First-principles data

TaCoGe (P4/nmm, tetragonal) by AM05 (remark: doubtful: it includes the strain energy of another functional's geometry) => formation energy per atom -0.44 eV per atom
Mn2InP2 (Cmmm, orthorhombic) by AM05 (remark: not the ground state; doubtful: it includes the strain energy of another functional's geometry) => formation energy per atom -0.11 eV per atom